Computed values

crystal	case	theory	remark	result
non-crystalline In–Ga–Zn oxide with [In]:[Ga]:[Zn] = 1:4:1	Ga atom (bonded to 4 O; 3.30 Å from the defect) at an O vacancy holding one H (charge -1; as H on metal; the missing O was bonded to 3 Ga; nearest metals Ga at 1.5 Å, Ga at 2.1 Å, Ga at 2.4 Å, Ga at 3.7 Å and Ga at 3.8 Å)	HSE06 on r2SCAN geometries	such values missed their lab check; a learned potential made the glass; metals trap two of the electrons, and in HSE06 such forms are almost never as stable as charge +1	C_Q(⁷¹Ga) 27.8 MHz
a-GaZnO (Ga:Zn = 2:1)	Ga atom (bonded to 4 O and 1 H; to 4 O without the defect; 1.87 Å from the defect) at interstitial H (charge -1; as H on metal; nearest metals Zn at 1.6 Å, Ga at 1.9 Å, Ga at 2.9 Å, Ga at 2.9 Å and Ga at 3.0 Å)	LAK on r2SCAN geometries	such values missed their lab check; a learned potential made the glass; usually not the lowest form at this charge	C_Q(⁷¹Ga) 12.8 MHz
a-GaZnO (Ga:Zn = 1:1)	Ga atom (with a share of the trapped electrons; neighbours O at 1.80 and 1.90 Å; H at 2.14 Å; nearest metal Zn at 2.35 Å; 1.85 Å from the defect) at an O vacancy holding one H (charge -1; as H on metal; the missing O was bonded to 2 Ga and 1 Zn; nearest metals Ga at 1.8 Å, Ga at 1.8 Å, Zn at 2.4 Å, Zn at 3.0 Å and Zn at 3.3 Å)	HSE06 on r2SCAN geometries	such values missed their lab check; a learned potential made the glass; metals trap two of the electrons; the sign means little, as η is near 1	C_Q(⁷¹Ga) -52.5 MHz; quadrupolar asymmetry 0.95
a-GaZnO (Ga:Zn = 5:1)	Ga atom (bonded to 5 O; 2.92 Å from the defect) at interstitial H (charge -1; as a hydroxyl; nearest metals Ga at 2.3 Å, Ga at 2.5 Å, Ga at 2.6 Å, Zn at 2.7 Å and Ga at 2.9 Å)	LAK on r2SCAN geometries	such values missed their lab check; a learned potential made the glass; metals trap two of the electrons	C_Q(⁷¹Ga) -13.4 MHz
amorphous Ga2O3	Ga atom (bonded to 4 O; to 5 O without the defect; 2.67 Å from the defect) at interstitial H (charge +1; as a hydroxyl; nearest metals Ga at 2.3 Å, Ga at 2.4 Å, Ga at 2.7 Å, Ga at 2.7 Å and Ga at 3.0 Å)	HSE06 on r2SCAN geometries	such values missed their lab check; a learned potential made the glass	C_Q(⁷¹Ga) 23.5 MHz
a-InGaO (In:Ga = 2:1)	Ga atom (bonded to 5 O; to 4 O without the defect; 2.40 Å from the defect) at interstitial H (charge +1; as a hydroxyl; nearest metals Ga at 2.4 Å, In at 2.6 Å, Ga at 2.8 Å, Ga at 2.9 Å and In at 3.0 Å)	LAK on r2SCAN geometries	such values missed their lab check; a learned potential made the glass; the sign means little, as η is near 1	C_Q(⁷¹Ga) -23.2 MHz
a-GaZnO (Ga:Zn = 1:2)	Ga atom (with a share of the trapped electrons; neighbours O at 1.92, 1.92 and 1.98 Å; nearest metal Zn at 2.62 Å; 3.78 Å from the defect) at an O vacancy holding one H (charge -1; as H on metal; the missing O was bonded to 4 Zn; nearest metals Zn at 1.7 Å, Zn at 2.0 Å, Zn at 2.3 Å, Zn at 2.7 Å and Zn at 3.3 Å)	r²SCAN	such values missed their lab check; a learned potential made the glass; it may ionize in a larger cell; metals trap two of the electrons, and in HSE06 such forms are almost never as stable as charge +1; includes a lasting rearrangement of the glass	C_Q(⁷¹Ga) -20.9 MHz; quadrupolar asymmetry 0.68
amorphous In-Ga-Zn oxide (In:Ga:Zn = 1:2:1)	Ga atom (bonded to 4 O at 1.85 to 1.91 Å) (the higher in coupling of 2 such), defect-free, quenched sample 5	LAK on r2SCAN geometries	such values missed their lab check; a learned potential made the glass	C_Q(⁷¹Ga) 21.9 MHz
non-crystalline In–Ga–Zn oxide with [In]:[Ga]:[Zn] = 1:3:6	Ga atom (bonded to 4 O; 3.46 Å from the defect) at an O vacancy (charge +2; the missing O was bonded to 1 Ga and 3 Zn; nearest metals Ga at 2.0 Å, Zn at 2.1 Å, Zn at 2.7 Å, Zn at 2.8 Å and Ga at 3.4 Å)	LAK on r2SCAN geometries	such values missed their lab check; a learned potential made the glass	C_Q(⁷¹Ga) 18.8 MHz
amorphous In-Ga oxide (In:Ga = 1:5)	Ga atom (bonded to 5 O; 3.52 Å from the defect) at an O vacancy holding one H (charge -1; as H on metal; the missing O was bonded to 1 In and 2 Ga; nearest metals Ga at 1.7 Å, In at 1.8 Å, Ga at 2.2 Å, Ga at 3.2 Å and Ga at 3.3 Å)	HSE06 on r2SCAN geometries	such values missed their lab check; a learned potential made the glass; metals trap two of the electrons, and in HSE06 such forms are almost never as stable as charge +1	C_Q(⁷¹Ga) 18.0 MHz
non-crystalline In–Ga–Zn oxide with [In]:[Ga]:[Zn] = 2:3:1	Ga atom (bonded to 5 O at 1.84 to 2.06 Å), defect-free quenched configuration #6	LAK on r2SCAN geometries	such values missed their lab check; a learned potential made the glass	C_Q(⁷¹Ga) -17.8 MHz
non-crystalline In–Ga–Zn oxide with [In]:[Ga]:[Zn] = 2:1:1	Ga atom (bonded to 4 O; to 5 O without the defect; 2.95 Å from the defect) at an O vacancy holding one H (charge +1; as H on metal; the missing O was bonded to 1 In, 2 Ga and 1 Zn; nearest metals Ga at 1.8 Å, Zn at 1.8 Å, In at 2.2 Å, Ga at 2.9 Å and In at 3.7 Å)	HSE06 on r2SCAN geometries	such values missed their lab check; a learned potential made the glass	C_Q(⁷¹Ga) 20.7 MHz
amorphous Ga-Zn oxide (Ga:Zn = 1:5)	Ga atom (bonded to 4 O; 2.40 Å from the defect) at interstitial H (charge -1; as a hydroxyl; nearest metals Zn at 2.3 Å, Zn at 2.3 Å, Ga at 2.4 Å, Zn at 2.4 Å and Zn at 2.6 Å)	LAK on r2SCAN geometries	such values missed their lab check; a learned potential made the glass; it may ionize in a larger cell; metals trap two of the electrons, and in HSE06 such forms are almost never as stable as charge +1	C_Q(⁷¹Ga) 13.2 MHz
a-InGaO (In:Ga = 1:1)	Ga atom (bonded to 4 O; 3.30 Å from the defect) at interstitial H (charge -1; as a hydroxyl; nearest metals In at 2.4 Å, Ga at 2.6 Å, In at 2.8 Å, Ga at 3.1 Å and Ga at 3.3 Å)	LAK on r2SCAN geometries	such values missed their lab check; a learned potential made the glass; metals trap two of the electrons, and in HSE06 such forms are almost never as stable as charge +1	C_Q(⁷¹Ga) 21.3 MHz
non-crystalline In–Ga–Zn oxide with [In]:[Ga]:[Zn] = 4:1:1	Ga atom (bonded to 4 O; to 5 O without the defect; 3.94 Å from the defect) at an O vacancy (charge +2; the missing O was bonded to 3 In and 1 Ga; nearest metals Ga at 2.3 Å, In at 2.6 Å, In at 2.6 Å, In at 2.6 Å and Zn at 2.7 Å)	HSE06 on r2SCAN geometries	such values missed their lab check; a learned potential made the glass	C_Q(⁷¹Ga) 25.5 MHz
non-crystalline In–Ga–Zn oxide with [In]:[Ga]:[Zn] = 5:1:6	Ga atom (bonded to 4 O; 3.91 Å from the defect) at an O vacancy (charge 0; the missing O was bonded to 2 In and 2 Zn; nearest metals In at 1.8 Å, In at 1.9 Å, Zn at 2.0 Å, Zn at 2.6 Å and Ga at 3.7 Å)	LAK on r2SCAN geometries	such values missed their lab check; a learned potential made the glass	C_Q(⁷¹Ga) -8.9 MHz
a-InGaO (In:Ga = 1:2)	Ga atom (bonded to 5 O; to 4 O without the defect; 3.47 Å from the defect) at an O vacancy (charge +2; the missing O was bonded to 3 Ga; nearest metals Ga at 1.8 Å, Ga at 2.1 Å, Ga at 2.8 Å, In at 3.1 Å and Ga at 3.5 Å)	r²SCAN	such values missed their lab check; a learned potential made the glass	C_Q(⁷¹Ga) -22.0 MHz; quadrupolar asymmetry 0.52